quasi-skutterudite Ca3Co4Sn13: calculated and measured properties

### Band gap
| source | value | notes |
|---|---|---|
| r²SCAN | 0.00 eV | calculated |
| lab | 0 eV | Pr3Rh2Sn13 type, cP40, a metal, no gap |